According to r2SCAN, Ce2N2Se (space group P-3m1) has a magnetic moment of 0.0 Bohr magnetons per atom.